Relaxed structures from a DFT study of these cases:
- O on C's site with added H near the interface of SiO2 on 4H-SiC(11-20)
- O on C's site near the interface of SiO2 on 4H-SiC(11-20)

They can include metastable forms and reference structures, such as a clean host or a free molecule. Learned potentials proposed many of the starting structures, and made any amorphous part.

A periodic cell (C79H5O58Si106, net moment 1 μB), relaxed in r2SCAN:
248
Lattice="10.6618 0 0 0 10.0772 0 0.455 0.5969 26.1351" pbc="T T T"
C 8.111 2.125 0.512
Si 2.819 0.167 0.608
C 2.835 2.088 0.575
C 4.566 7.089 0.639
C 6.43 9.533 0.626
Si 8.132 0.226 0.712
Si 4.583 5.197 0.697
C 10.066 7.233 0.735
Si 6.358 7.637 0.655
C 1.1 9.524 0.744
Si 1.032 2.647 0.765
Si 6.34 2.74 0.757
C 0.949 4.543 0.766
C 6.351 4.611 0.801
Si 9.936 5.364 0.77
Si 1.19 7.681 0.877
Si 9.037 2.744 2.125
Si 0.144 0.186 2.214
Si 5.465 0.164 2.162
C 5.478 2.053 2.247
Si 3.713 2.683 2.173
C 3.703 4.567 2.223
C 7.288 7.123 2.21
Si 3.737 7.727 2.235
Si 9.065 7.785 2.225
C 3.692 9.631 2.18
C 9.033 9.673 2.22
C 0.136 2.071 2.258
C 9.044 4.635 2.253
Si 1.93 5.177 2.275
Si 7.266 5.239 2.294
C 2.002 7.047 2.358
Si 2.822 0.183 3.734
Si 8.15 0.211 3.749
C 2.815 2.076 3.729
C 8.154 2.104 3.709
C 6.379 9.633 3.717
Si 1.034 2.697 3.786
Si 6.372 2.699 3.771
C 1.039 4.578 3.806
C 6.371 4.589 3.799
Si 4.599 5.217 3.767
Si 9.932 5.229 3.791
C 4.633 7.116 3.758
C 9.937 7.131 3.771
Si 1.058 7.736 3.811
Si 6.4 7.749 3.754
C 1.05 9.625 3.751
Si 0.16 0.185 5.298
Si 5.489 0.185 5.275
C 0.154 2.076 5.317
C 5.489 2.079 5.304
Si 3.711 2.703 5.28
Si 9.043 2.711 5.28
C 3.714 4.593 5.305
C 9.044 4.598 5.317
Si 1.939 5.222 5.326
Si 7.268 5.227 5.322
C 1.947 7.117 5.334
C 7.277 7.123 5.297
Si 3.724 7.743 5.295
Si 9.048 7.752 5.303
C 3.714 9.632 5.274
C 9.041 9.642 5.286
Si 2.832 0.192 6.819
Si 8.158 0.191 6.825
C 2.825 2.086 6.822
C 8.156 2.086 6.826
Si 6.379 2.708 6.842
Si 4.608 5.234 6.843
Si 9.941 5.228 6.847
C 4.608 7.126 6.829
C 9.941 7.124 6.836
Si 6.382 7.748 6.831
C 1.052 9.636 6.839
C 6.384 9.636 6.816
Si 1.048 2.706 6.851
C 1.053 4.591 6.86
C 6.383 4.597 6.854
Si 1.056 7.745 6.856
C 3.725 9.65 8.349
Si 0.162 0.195 8.381
Si 5.496 0.194 8.355
C 0.163 2.088 8.397
C 5.496 2.087 8.382
Si 3.716 2.711 8.365
Si 9.05 2.709 8.371
C 3.727 4.6 8.385
C 9.056 4.597 8.38
Si 1.948 5.225 8.392
Si 7.281 5.23 8.382
C 1.942 7.114 8.385
C 7.28 7.125 8.368
Si 9.056 7.749 8.368
Si 3.708 7.764 8.375
C 9.049 9.637 8.361
C 2.83 2.099 9.897
C 8.163 2.081 9.913
Si 1.057 2.711 9.944
Si 6.388 2.707 9.921
C 1.07 4.599 9.94
C 6.4 4.594 9.924
Si 4.626 5.228 9.921
Si 9.956 5.231 9.908
C 4.646 7.109 9.878
C 9.952 7.124 9.899
Si 1.084 7.766 9.923
Si 6.402 7.753 9.903
C 6.387 9.64 9.898
C 1.047 9.654 9.921
Si 2.831 10.259 9.895
Si 8.169 10.264 9.899
Si 3.54 7.903 11.112
Si 3.716 2.714 11.436
Si 9.052 2.699 11.45
C 9.072 4.588 11.441
Si 7.301 5.229 11.447
C 7.292 7.122 11.441
Si 9.072 7.751 11.424
C 9.069 9.633 11.428
C 3.726 9.695 11.447
Si 5.498 10.277 11.437
C 5.497 2.096 11.472
C 10.82 2.091 11.511
C 3.756 4.628 11.484
Si 1.969 5.221 11.482
C 1.931 7.104 11.502
Si 10.84 10.272 11.468
C 2.785 2.062 12.913
C 6.388 9.614 12.94
C 8.137 2.049 12.985
Si 6.396 2.73 13.01
C 1.109 4.612 13.039
C 6.439 4.607 13.015
Si 4.678 5.215 13.024
Si 9.98 5.228 12.955
O 4.892 6.913 12.959
C 9.961 7.112 12.954
Si 6.402 7.728 12.964
Si 1.055 7.756 13.023
C 1.067 9.625 13.016
Si 2.848 10.25 13.023
Si 8.156 10.221 12.952
Si 1.063 2.719 13.067
H 2.935 7.505 14.299
Si 3.638 2.619 14.421
Si 9.021 2.713 14.448
C 9.058 9.554 14.445
C 3.861 9.726 14.415
C 5.437 2.106 14.52
C 9.072 4.603 14.479
Si 7.328 5.307 14.512
C 7.311 7.172 14.498
Si 9.069 7.704 14.465
Si 10.777 10.194 14.53
Si 5.549 10.291 14.478
C 10.77 2.016 14.611
C 3.789 4.56 14.571
Si 2.024 5.288 14.578
C 1.929 7.164 14.611
H 8.563 9.933 15.346
H 2.943 2.206 15.654
Si 3.868 8.636 15.701
O 5.556 2.737 15.848
O 1.004 4.959 15.807
O 9.823 6.919 15.763
O 6.311 9.55 15.781
O 6.447 5.079 15.877
Si 10.07 5.278 15.904
O 0.61 9.426 15.896
O 8.486 2.33 15.971
O 0.372 2.39 16.031
Si 5.019 4.309 15.993
O 4.923 7.464 16.045
Si 6.508 7.907 15.997
Si 1.389 8.045 16.244
O 2.797 8.67 16.85
Si 9.713 2.785 16.962
O 9.632 4.416 17.217
O 4.335 4.59 17.417
O 7.227 7.582 17.411
O 0.986 7.197 17.577
O 9.701 2.064 18.376
Si 7.086 8.124 18.948
Si 4.449 4.273 18.994
O 5.576 8.725 18.988
Si 1.375 7.633 19.104
O 8.353 9.119 19.15
O 3.932 2.788 19.289
O 2.949 7.956 19.317
O 6.006 4.371 19.404
O 0.398 8.889 19.402
O 3.677 10.371 19.535
O 3.567 5.322 19.828
Si 4.177 8.88 19.797
Si 9.3 2.169 19.939
O 7.74 2.517 20.089
O 1.153 6.39 20.124
Si 9.663 9.296 20.105
Si 3.263 1.666 20.216
O 7.222 7.078 20.163
O 1.667 1.894 20.27
O 9.648 0.747 20.587
Si 6.816 3.709 20.642
O 10.181 3.241 20.759
Si 2.379 5.636 20.885
Si 0.982 2.89 21.347
O 7.704 4.85 21.339
O 9.608 8.425 21.444
O 4.468 8.58 21.359
O 1.815 4.261 21.488
Si 7.16 6.338 21.605
O 5.769 3.204 21.736
O 3.713 1.684 21.767
O 5.63 6.348 22.138
O 3 6.513 22.099
Si 4.369 7.333 22.387
Si 4.965 2.164 22.651
O 0.986 2.209 22.827
O 8.073 6.959 22.786
Si 8.927 8.326 22.89
O 5.877 0.897 22.995
O 7.929 9.541 23.203
Si 7.162 0.669 23.946
O 8.058 2.025 23.918
O 4.42 7.904 23.892
O 4.501 2.881 24.009
O 10.043 3.753 24.038
O 10.115 8.262 23.989
Si 0.852 3.098 24.174
O 2.211 3.999 24.339
O 7.601 4.565 24.427
Si 8.642 3.298 24.736
Si 3.637 3.663 25.11
Si 3.974 8.36 25.366
Si 10.311 8.988 25.412
O 6.463 10.507 25.41
O 4.328 5.092 25.51
Si 7.786 5.802 25.492
O 7.47 7.429 25.461
O 0.982 9.959 25.516
O 3.878 9.999 25.463
O 9.162 10.128 25.525
O 0.753 2.447 25.655
H 6.019 2.908 25.727
O 9.397 5.659 25.664
O 2.487 7.749 25.692
H 1.93 5.534 26.029

A periodic cell (C79H5O58Si106, net moment 1 μB), relaxed in r2SCAN:
248
Lattice="10.6618 0 0 0 10.0772 0 0.455 0.5969 26.1351" pbc="T T T"
C 8.112 2.124 0.511
Si 2.82 0.167 0.61
C 2.837 2.087 0.574
C 4.567 7.088 0.641
C 6.431 9.533 0.623
Si 8.133 0.225 0.71
Si 4.585 5.196 0.696
C 10.068 7.232 0.734
Si 6.359 7.636 0.653
C 1.102 9.523 0.746
Si 1.033 2.645 0.762
Si 6.341 2.739 0.756
C 0.95 4.542 0.764
C 6.352 4.61 0.799
Si 9.937 5.363 0.768
Si 1.192 7.679 0.876
Si 9.037 2.743 2.123
Si 0.145 0.184 2.214
Si 5.467 0.162 2.161
C 5.479 2.051 2.245
Si 3.714 2.68 2.172
C 3.704 4.564 2.221
C 7.289 7.121 2.209
Si 3.739 7.724 2.237
Si 9.066 7.784 2.224
C 3.694 9.628 2.183
C 9.034 9.671 2.22
C 0.137 2.068 2.256
C 9.045 4.633 2.251
Si 1.931 5.175 2.272
Si 7.267 5.237 2.292
C 2.004 7.045 2.358
Si 2.824 0.18 3.737
Si 8.151 0.21 3.749
C 2.816 2.072 3.728
C 8.155 2.102 3.707
C 6.38 9.63 3.717
Si 1.034 2.694 3.784
Si 6.373 2.697 3.769
C 1.039 4.575 3.803
C 6.371 4.586 3.797
Si 4.6 5.213 3.765
Si 9.932 5.227 3.789
C 4.634 7.112 3.762
C 9.938 7.128 3.77
Si 1.059 7.733 3.811
Si 6.402 7.746 3.753
C 1.051 9.622 3.752
Si 0.162 0.182 5.298
Si 5.492 0.182 5.275
C 0.154 2.073 5.316
C 5.489 2.075 5.302
Si 3.71 2.697 5.279
Si 9.043 2.709 5.278
C 3.712 4.588 5.301
C 9.044 4.596 5.314
Si 1.938 5.217 5.323
Si 7.267 5.224 5.319
C 1.948 7.113 5.335
C 7.279 7.12 5.296
Si 3.726 7.738 5.299
Si 9.05 7.75 5.301
C 3.717 9.627 5.279
C 9.042 9.64 5.286
Si 2.832 0.181 6.826
Si 8.161 0.191 6.826
C 2.826 2.076 6.822
C 8.156 2.085 6.823
Si 6.379 2.705 6.839
Si 4.606 5.22 6.839
Si 9.938 5.228 6.844
C 4.614 7.115 6.836
C 9.942 7.124 6.835
Si 6.388 7.745 6.831
C 1.054 9.63 6.838
C 6.385 9.633 6.817
Si 1.048 2.701 6.851
C 1.05 4.59 6.856
C 6.381 4.593 6.85
Si 1.059 7.743 6.858
C 0.16 2.082 8.395
C 5.495 2.083 8.379
Si 3.715 2.696 8.364
Si 9.047 2.711 8.369
C 3.718 4.587 8.375
C 9.049 4.599 8.373
Si 1.944 5.222 8.388
Si 7.274 5.232 8.379
C 1.953 7.118 8.391
C 7.275 7.127 8.37
Si 3.728 7.739 8.375
Si 9.053 7.752 8.367
C 3.728 9.625 8.362
C 9.053 9.64 8.362
Si 0.17 10.266 8.381
Si 5.5 10.266 8.362
C 2.828 2.057 9.893
C 8.159 2.094 9.911
Si 1.054 2.701 9.939
Si 6.383 2.715 9.921
C 1.054 4.591 9.923
C 6.391 4.604 9.919
Si 4.612 5.215 9.911
Si 9.944 5.237 9.9
C 4.616 7.109 9.918
C 9.956 7.129 9.89
Si 1.06 7.749 9.92
Si 6.388 7.759 9.905
C 1.067 9.637 9.92
C 6.391 9.646 9.9
Si 2.848 10.236 9.913
Si 8.173 10.277 9.9
Si 3.702 2.689 11.42
Si 9.052 2.732 11.444
C 3.708 4.562 11.431
C 9.057 4.617 11.434
Si 7.28 5.263 11.444
C 7.315 7.151 11.418
Si 3.706 7.695 11.444
Si 9.079 7.776 11.421
C 9.085 9.662 11.423
Si 5.503 10.282 11.442
C 5.487 2.104 11.465
C 10.819 2.101 11.505
Si 1.944 5.219 11.458
C 1.936 7.117 11.463
C 3.742 9.586 11.462
Si 10.855 10.28 11.466
O 4.342 6.844 12.779
C 2.784 2.05 12.904
Si 9.967 5.254 12.95
C 9.962 7.136 12.946
C 6.457 9.756 12.944
C 8.147 2.13 12.978
Si 6.38 2.775 13.005
C 1.095 4.624 13.025
C 6.371 4.684 12.998
Si 4.55 5.184 12.975
Si 1.058 7.764 13.005
Si 6.578 7.912 12.958
C 1.074 9.635 13.016
Si 2.858 10.238 13.014
Si 8.199 10.303 12.95
Si 1.065 2.731 13.06
H 2.93 7.487 14.32
Si 3.623 2.608 14.425
Si 9.023 2.767 14.446
C 9.076 9.604 14.44
C 3.888 9.739 14.402
C 5.434 2.139 14.525
C 9.047 4.654 14.477
Si 7.294 5.362 14.493
C 7.34 7.219 14.516
Si 9.088 7.751 14.461
Si 10.792 10.224 14.533
Si 5.569 10.331 14.484
C 10.771 2.049 14.61
C 3.748 4.543 14.568
Si 2.002 5.295 14.571
C 1.91 7.173 14.61
H 8.587 9.982 15.345
H 2.931 2.171 15.651
Si 3.858 8.631 15.672
O 0.98 4.968 15.797
O 9.863 6.969 15.761
O 6.331 9.587 15.781
O 5.546 2.768 15.852
O 6.413 5.12 15.854
Si 10.055 5.318 15.901
O 0.621 9.454 15.898
O 0.371 2.417 16.032
O 8.484 2.369 15.964
Si 4.995 4.335 15.98
O 4.935 7.486 16.025
Si 6.514 7.947 15.996
Si 1.365 8.048 16.237
O 2.791 8.655 16.826
Si 9.71 2.82 16.959
O 9.62 4.451 17.213
O 4.322 4.617 17.411
O 7.224 7.608 17.412
O 0.978 7.212 17.586
O 9.699 2.097 18.372
Si 7.091 8.15 18.948
Si 4.444 4.286 18.983
O 5.584 8.759 18.997
Si 1.382 7.651 19.105
O 8.364 9.138 19.147
O 3.945 2.792 19.273
O 2.961 7.959 19.307
O 5.999 4.391 19.4
O 0.414 8.914 19.409
O 3.654 10.379 19.531
O 3.553 5.318 19.829
Si 4.177 8.896 19.795
Si 9.297 2.191 19.934
O 7.734 2.532 20.082
O 1.154 6.415 20.131
Si 9.673 9.317 20.103
Si 3.262 1.683 20.205
O 7.228 7.1 20.16
O 1.669 1.931 20.259
O 9.652 0.769 20.58
Si 6.811 3.726 20.634
O 10.175 3.261 20.762
Si 2.374 5.651 20.89
Si 0.977 2.911 21.346
O 7.703 4.865 21.328
O 9.613 8.447 21.442
O 4.463 8.6 21.359
O 1.8 4.286 21.505
Si 7.164 6.354 21.597
O 5.77 3.22 21.736
O 3.716 1.698 21.755
O 5.635 6.368 22.132
O 3.006 6.527 22.099
Si 4.373 7.349 22.383
Si 4.966 2.174 22.643
O 0.987 2.216 22.82
O 8.083 6.966 22.779
Si 8.932 8.335 22.886
O 5.878 0.906 22.989
O 7.927 9.543 23.206
Si 7.159 0.673 23.943
O 8.061 2.026 23.917
O 4.426 7.913 23.892
O 4.501 2.879 24.007
O 10.045 3.755 24.038
O 10.118 8.266 23.986
Si 0.854 3.099 24.171
O 2.212 4 24.341
O 7.603 4.565 24.425
Si 8.644 3.299 24.734
Si 3.638 3.663 25.108
Si 3.977 8.361 25.367
Si 10.315 8.988 25.411
O 6.464 10.511 25.409
O 4.33 5.091 25.509
Si 7.786 5.802 25.49
O 7.47 7.429 25.459
O 0.986 9.957 25.516
O 3.881 9.999 25.467
O 9.166 10.128 25.526
O 0.755 2.445 25.652
H 6.02 2.909 25.726
O 9.397 5.66 25.662
O 2.491 7.748 25.692
H 1.93 5.532 26.027

A periodic cell (C79H5O58Si106, net moment 1 μB), relaxed in r2SCAN:
248
Lattice="10.6618 0 0 0 10.0772 0 0.455 0.5969 26.1351" pbc="T T T"
C 8.11 2.122 0.509
Si 2.821 0.165 0.604
C 2.837 2.086 0.571
C 4.568 7.087 0.641
C 6.43 9.532 0.625
Si 8.132 0.224 0.709
Si 4.584 5.196 0.695
C 10.068 7.23 0.73
Si 6.359 7.635 0.651
C 1.103 9.521 0.739
Si 1.033 2.643 0.758
Si 6.34 2.738 0.753
C 0.95 4.54 0.76
C 6.352 4.609 0.796
Si 9.937 5.362 0.762
Si 1.193 7.678 0.869
Si 9.038 2.74 2.118
Si 0.146 0.183 2.207
Si 5.467 0.16 2.159
C 5.478 2.049 2.243
Si 3.714 2.679 2.168
C 3.704 4.562 2.22
C 9.046 4.631 2.247
C 7.291 7.119 2.206
Si 3.739 7.723 2.232
Si 9.067 7.782 2.218
C 3.694 9.627 2.177
C 9.035 9.669 2.216
C 0.137 2.067 2.252
Si 1.931 5.173 2.268
Si 7.268 5.236 2.287
C 2.004 7.043 2.352
Si 2.824 0.179 3.729
Si 8.152 0.207 3.743
C 2.816 2.071 3.725
C 8.155 2.1 3.704
Si 6.403 7.744 3.747
C 1.052 9.621 3.744
C 6.381 9.628 3.713
Si 1.035 2.692 3.779
Si 6.374 2.694 3.764
C 1.04 4.574 3.8
C 6.372 4.584 3.794
Si 4.601 5.211 3.761
Si 9.934 5.224 3.784
C 4.636 7.111 3.756
C 9.94 7.126 3.764
Si 1.06 7.731 3.803
Si 0.162 0.18 5.288
Si 5.492 0.179 5.267
C 0.156 2.072 5.312
C 5.49 2.072 5.299
Si 3.712 2.696 5.275
Si 9.044 2.705 5.273
C 3.715 4.586 5.3
C 9.046 4.592 5.311
Si 1.941 5.216 5.32
Si 7.27 5.22 5.314
C 1.95 7.112 5.326
C 7.281 7.116 5.289
Si 3.726 7.737 5.289
Si 9.052 7.747 5.293
C 3.717 9.626 5.27
C 9.043 9.637 5.28
Si 2.83 0.182 6.813
Si 8.162 0.185 6.819
C 2.827 2.077 6.819
C 8.158 2.078 6.818
Si 1.05 2.701 6.847
Si 6.382 2.699 6.835
C 6.385 4.589 6.846
Si 4.61 5.219 6.835
Si 9.942 5.222 6.839
C 4.615 7.113 6.826
C 9.946 7.118 6.826
Si 1.059 7.742 6.846
Si 6.389 7.742 6.82
C 1.054 9.63 6.825
C 6.386 9.629 6.808
C 1.056 4.589 6.856
C 3.725 9.629 8.345
Si 5.499 10.26 8.349
Si 0.173 0.191 8.366
C 0.165 2.083 8.392
C 5.496 2.078 8.375
Si 3.719 2.699 8.361
Si 9.05 2.702 8.364
C 3.725 4.589 8.376
C 9.057 4.587 8.371
Si 1.949 5.226 8.389
Si 7.283 5.22 8.373
C 1.947 7.121 8.38
C 7.284 7.116 8.355
Si 3.72 7.744 8.354
Si 9.06 7.741 8.355
C 9.056 9.632 8.356
C 2.838 2.078 9.899
C 8.161 2.08 9.904
Si 1.056 2.703 9.943
Si 6.386 2.699 9.918
C 1.073 4.592 9.936
C 6.399 4.589 9.915
Si 4.626 5.217 9.905
Si 9.953 5.213 9.901
C 4.625 7.112 9.889
C 9.951 7.102 9.882
Si 1.057 7.768 9.919
Si 6.398 7.75 9.879
C 6.388 9.634 9.883
C 1.071 9.655 9.898
Si 2.845 10.255 9.889
Si 8.164 10.267 9.891
Si 3.717 2.687 11.438
Si 9.049 2.698 11.447
C 9.071 4.585 11.439
Si 7.3 5.228 11.438
C 7.284 7.123 11.413
Si 3.754 7.746 11.396
Si 9.074 7.763 11.402
C 3.735 9.604 11.425
C 9.053 9.647 11.419
Si 5.501 10.261 11.429
C 5.495 2.08 11.468
C 10.82 2.105 11.504
C 3.75 4.598 11.461
Si 1.97 5.207 11.482
C 2.031 7.089 11.45
Si 10.835 10.272 11.451
Si 0.81 7.933 12.533
O 4.779 6.99 12.728
C 2.792 2.034 12.907
Si 6.44 7.77 12.935
C 6.383 9.626 12.943
C 8.132 2.055 12.983
Si 6.381 2.71 13.023
C 6.416 4.62 13.001
Si 4.642 5.161 12.999
Si 9.989 5.215 12.96
C 9.913 7.084 12.953
C 1.065 9.674 13.014
Si 2.873 10.202 13.031
Si 8.152 10.228 12.958
Si 1.077 2.724 13.075
C 1.135 4.65 13.063
H 1.949 7.739 14.047
Si 3.635 2.591 14.424
Si 9.023 2.708 14.448
C 9.064 9.546 14.444
C 3.846 9.605 14.387
C 5.424 2.069 14.534
C 9.071 4.593 14.469
Si 7.327 5.3 14.502
C 7.28 7.162 14.47
Si 9.056 7.696 14.481
Si 5.485 10.235 14.526
C 10.775 2.012 14.61
C 3.801 4.542 14.568
Si 2.066 5.339 14.649
Si 10.787 10.184 14.554
C 2.174 7.169 14.954
H 8.555 9.918 15.342
Si 3.634 8.245 15.471
H 2.919 2.204 15.652
O 0.991 4.952 15.819
O 9.753 6.898 15.784
O 6.325 9.524 15.777
O 5.532 2.707 15.861
O 6.483 5.021 15.872
Si 10.059 5.275 15.907
O 4.921 7.339 15.924
O 0.61 9.442 15.931
O 8.488 2.317 15.967
O 0.373 2.387 16.027
Si 5.035 4.292 15.994
Si 6.445 7.893 15.989
Si 1.446 8.129 16.41
O 2.902 8.722 16.869
Si 9.715 2.775 16.961
O 9.619 4.402 17.214
O 4.334 4.594 17.405
O 7.174 7.553 17.401
O 0.939 7.286 17.698
O 9.718 2.05 18.374
Si 7.088 8.12 18.932
Si 4.414 4.303 18.989
O 5.592 8.742 19.014
O 8.377 9.1 19.107
Si 1.364 7.705 19.212
O 3.927 2.811 19.295
O 5.959 4.442 19.43
O 2.945 7.982 19.383
O 0.426 8.992 19.506
O 3.693 10.396 19.562
O 3.488 5.336 19.797
Si 4.192 8.905 19.812
Si 9.273 2.193 19.922
O 7.717 2.575 20.008
Si 9.634 9.331 20.12
Si 3.256 1.69 20.22
O 1.119 6.462 20.224
O 7.242 7.091 20.163
O 1.657 1.916 20.265
O 9.55 0.775 20.612
Si 6.799 3.741 20.623
O 10.163 3.253 20.751
Si 2.355 5.658 20.912
Si 0.963 2.904 21.342
O 7.709 4.856 21.333
O 9.56 8.444 21.447
O 4.485 8.599 21.378
O 1.784 4.281 21.505
Si 7.171 6.345 21.598
O 5.786 3.199 21.731
O 3.694 1.725 21.776
O 5.641 6.352 22.13
O 3.025 6.506 22.119
Si 4.387 7.34 22.388
Si 4.963 2.177 22.646
O 0.97 2.21 22.818
O 8.076 6.947 22.799
Si 8.909 8.325 22.899
O 5.86 0.9 22.999
O 7.901 9.526 23.229
Si 7.143 0.67 23.947
O 8.052 2.019 23.917
O 4.443 7.9 23.9
O 4.516 2.898 24.01
O 10.039 3.752 24.04
O 10.112 8.265 23.984
Si 0.848 3.093 24.167
O 2.209 3.992 24.336
O 7.598 4.559 24.425
Si 8.638 3.293 24.73
Si 3.637 3.666 25.105
Si 3.98 8.357 25.365
Si 10.314 8.988 25.407
O 6.456 10.518 25.419
O 4.322 5.096 25.512
Si 7.785 5.8 25.484
O 7.47 7.427 25.459
O 0.988 9.955 25.51
O 3.88 9.995 25.462
O 9.167 10.128 25.526
O 0.753 2.441 25.651
H 6.018 2.908 25.725
O 9.396 5.659 25.659
O 2.493 7.745 25.687
H 1.931 5.531 26.024

A periodic cell (C79H5O58Si106, charge +1), relaxed in r2SCAN:
248
Lattice="10.6618 0 0 0 10.0772 0 0.455 0.5969 26.1351" pbc="T T T"
C 8.117 2.121 0.513
Si 2.825 0.164 0.607
C 2.843 2.084 0.576
C 4.572 7.085 0.642
C 6.436 9.53 0.624
Si 8.138 0.222 0.709
Si 4.59 5.193 0.695
C 10.072 7.228 0.737
Si 6.364 7.633 0.652
C 1.107 9.52 0.746
Si 1.04 2.643 0.763
Si 6.347 2.736 0.754
C 0.956 4.539 0.768
C 6.357 4.607 0.801
Si 9.943 5.36 0.767
Si 1.196 7.676 0.877
Si 9.044 2.74 2.121
Si 0.15 0.183 2.212
Si 5.472 0.16 2.158
C 5.485 2.049 2.248
Si 3.721 2.678 2.17
C 3.709 4.562 2.225
C 7.295 7.119 2.212
Si 3.744 7.722 2.234
Si 9.071 7.782 2.223
C 3.699 9.626 2.184
C 9.04 9.669 2.222
C 0.143 2.067 2.26
C 9.051 4.631 2.255
Si 1.937 5.173 2.273
Si 7.273 5.235 2.29
C 2.009 7.043 2.363
Si 2.829 0.179 3.733
Si 8.157 0.208 3.746
C 2.822 2.072 3.732
C 8.161 2.101 3.711
C 6.386 9.628 3.719
Si 1.041 2.693 3.784
Si 6.379 2.695 3.766
C 1.046 4.574 3.809
C 6.377 4.585 3.8
Si 4.606 5.212 3.763
Si 9.939 5.225 3.788
C 4.64 7.111 3.764
C 9.944 7.126 3.774
Si 1.065 7.732 3.811
Si 6.407 7.745 3.75
C 1.057 9.621 3.755
Si 0.167 0.182 5.295
Si 5.497 0.182 5.269
C 0.161 2.073 5.321
C 5.496 2.075 5.305
Si 3.717 2.697 5.277
Si 9.05 2.708 5.276
C 3.72 4.588 5.307
C 9.051 4.594 5.319
Si 1.946 5.217 5.323
Si 7.275 5.223 5.316
C 1.955 7.113 5.343
C 7.286 7.118 5.299
Si 3.732 7.739 5.294
Si 9.057 7.748 5.3
C 3.722 9.627 5.282
C 9.048 9.639 5.29
Si 2.835 0.185 6.819
Si 8.167 0.189 6.822
C 2.832 2.079 6.827
C 8.163 2.083 6.828
Si 6.386 2.704 6.835
Si 4.615 5.221 6.837
Si 9.946 5.225 6.843
C 4.621 7.117 6.838
C 9.951 7.121 6.842
Si 6.397 7.746 6.825
C 1.059 9.631 6.844
C 6.39 9.632 6.818
Si 1.054 2.702 6.851
C 1.059 4.591 6.865
C 6.389 4.593 6.854
Si 1.064 7.744 6.859
Si 5.503 0.19 8.351
C 0.169 2.082 8.404
C 5.498 2.083 8.381
Si 3.721 2.702 8.361
Si 9.054 2.707 8.368
C 3.727 4.592 8.384
C 9.06 4.596 8.382
Si 1.952 5.223 8.392
Si 7.285 5.226 8.375
C 1.958 7.12 8.405
C 7.291 7.122 8.371
Si 3.729 7.748 8.36
Si 9.069 7.748 8.368
C 3.727 9.634 8.365
C 9.059 9.635 8.367
Si 0.174 10.265 8.38
C 2.836 2.08 9.906
C 8.161 2.085 9.913
Si 1.055 2.704 9.945
Si 6.386 2.709 9.914
C 1.071 4.596 9.942
C 6.396 4.599 9.921
Si 4.624 5.226 9.905
Si 9.955 5.223 9.907
C 4.627 7.122 9.907
C 9.967 7.12 9.914
Si 1.081 7.751 9.937
Si 6.403 7.759 9.886
C 1.068 9.637 9.931
C 6.393 9.643 9.894
Si 2.843 10.258 9.904
Si 8.174 10.27 9.894
Si 3.71 2.706 11.434
Si 9.047 2.706 11.446
C 9.065 4.595 11.442
Si 7.297 5.238 11.436
C 7.293 7.134 11.431
Si 3.736 7.753 11.399
Si 9.079 7.76 11.426
C 9.072 9.642 11.428
Si 5.498 10.281 11.421
C 5.488 2.098 11.469
C 10.816 2.092 11.511
C 3.74 4.616 11.466
Si 1.957 5.219 11.48
C 1.994 7.117 11.518
C 3.736 9.613 11.457
Si 10.845 10.273 11.472
O 4.769 7.018 12.748
C 2.78 2.06 12.909
Si 6.432 7.784 12.932
C 6.391 9.645 12.932
Si 8.162 10.246 12.948
C 8.126 2.072 12.982
Si 6.383 2.745 13.004
C 1.1 4.62 13.04
C 6.407 4.646 13.003
Si 4.633 5.18 12.996
Si 9.969 5.234 12.958
C 9.957 7.12 12.957
Si 1.055 7.765 13.034
C 1.06 9.631 13.022
Si 2.839 10.246 13.021
Si 1.054 2.724 13.068
H 2.923 7.515 14.343
Si 3.63 2.629 14.417
C 9.043 9.565 14.444
C 3.864 9.731 14.405
C 5.43 2.126 14.518
Si 9.009 2.727 14.452
C 9.048 4.617 14.475
Si 7.307 5.321 14.507
C 7.266 7.188 14.475
Si 9.049 7.715 14.464
Si 10.765 10.204 14.536
Si 5.546 10.311 14.476
C 10.76 2.028 14.611
C 3.774 4.588 14.566
Si 1.997 5.303 14.586
C 1.911 7.177 14.625
H 8.549 9.947 15.345
H 2.932 2.238 15.655
Si 3.884 8.691 15.733
O 5.548 2.758 15.84
O 0.97 4.973 15.804
O 9.764 6.925 15.769
O 6.283 9.558 15.783
O 6.432 5.101 15.872
Si 10.037 5.289 15.913
O 0.595 9.436 15.898
O 8.476 2.334 15.968
O 0.361 2.402 16.026
Si 5.008 4.327 16.003
O 4.901 7.474 16.035
Si 6.487 7.913 16.005
Si 1.391 8.069 16.259
O 2.79 8.719 16.856
Si 9.702 2.787 16.97
O 9.605 4.418 17.216
O 4.317 4.599 17.417
O 7.217 7.584 17.402
O 0.988 7.204 17.572
O 9.701 2.062 18.376
Si 4.438 4.272 18.999
Si 7.076 8.123 18.951
O 5.563 8.719 18.971
Si 1.367 7.633 19.112
O 8.344 9.116 19.142
O 3.921 2.785 19.276
O 2.941 7.957 19.31
O 5.997 4.37 19.394
O 0.384 8.886 19.395
O 3.673 10.37 19.53
O 3.554 5.321 19.828
Si 4.17 8.879 19.798
Si 9.294 2.167 19.942
O 7.734 2.52 20.071
O 1.145 6.387 20.123
Si 9.652 9.292 20.105
Si 3.259 1.665 20.214
O 7.21 7.077 20.161
O 1.662 1.893 20.268
O 9.636 0.742 20.584
Si 6.811 3.709 20.633
O 10.177 3.236 20.762
Si 2.369 5.634 20.891
O 7.701 4.849 21.328
Si 0.978 2.885 21.35
O 9.599 8.418 21.44
O 4.468 8.575 21.354
O 1.807 4.26 21.492
Si 7.155 6.334 21.605
O 5.766 3.202 21.727
O 3.713 1.683 21.762
O 5.624 6.342 22.136
O 2.993 6.517 22.098
Si 4.367 7.329 22.386
Si 4.966 2.161 22.646
O 0.988 2.202 22.828
O 8.069 6.954 22.786
Si 8.926 8.32 22.89
O 5.879 0.895 22.992
O 7.93 9.535 23.207
Si 7.162 0.666 23.943
O 8.062 2.019 23.919
O 4.423 7.902 23.89
O 4.507 2.877 24.007
O 10.049 3.749 24.039
O 10.117 8.255 23.987
Si 0.856 3.091 24.174
O 2.215 3.993 24.342
O 7.606 4.56 24.427
Si 8.647 3.293 24.732
Si 3.643 3.659 25.107
Si 3.98 8.356 25.366
Si 10.319 8.982 25.409
O 6.467 10.505 25.412
O 4.333 5.088 25.512
Si 7.792 5.798 25.489
O 7.477 7.425 25.462
O 0.991 9.952 25.518
O 3.885 9.994 25.467
O 9.171 10.123 25.527
O 0.758 2.441 25.658
H 6.023 2.901 25.728
O 9.402 5.654 25.665
O 2.495 7.741 25.697
H 1.937 5.529 26.03
